crystal	symmetry	system	functional	direction-averaged κL (20 nm grains, 300 K, r²SCAN phonon BTE, one element's mass changed) [W/m·K]
LiGaGe-type LiBeSb	-	temperature: 300, grain: 20, mass of: Be, mass: 65.4	Boltzmann equation in r2SCAN+rVV10, with Be's mass set to 65.4	2.88
SrZrTeO6	P312, trigonal	temperature: 300, grain: 20, mass of: Sr, mass: 24.3	Boltzmann equation in r2SCAN, with Sr's mass set to 24.3	2.61
ZnAl2SnP4	I-42m, tetragonal	temperature: 300, grain: 20, mass of: Al, mass: 69.7	Boltzmann equation in r2SCAN, with Al's mass set to 69.7	4.65
PtSi3P2	P1, triclinic	temperature: 300, grain: 20, mass of: Pt, mass: 28.1	Boltzmann equation in r2SCAN, with Pt's mass set to 28.1	7.21
Ti3WN6	Cmc21	temperature: 300, grain: 20, mass of: Ti, mass: 91.2	Boltzmann equation in r2SCAN, with Ti's mass set to 91.2	2.71
ScAl3N4	Cm	temperature: 300, grain: 20, mass of: Al, mass: 69.7	Boltzmann equation in r2SCAN, with Al's mass set to 69.7	13.25
orthorhombic zinc silicon nitride	Pna2_1, orthorhombic	temperature: 300, grain: 20, mass of: Zn, mass: 12.0	Boltzmann equation in r2SCAN+rVV10, with Zn's mass set to 12	17.11
chalcopyrite zinc tin diphosphide	I-42d, tetragonal	temperature: 300, grain: 20, mass of: Sn, mass: 72.6	Boltzmann equation in r2SCAN, with Sn's mass set to 72.6	4.62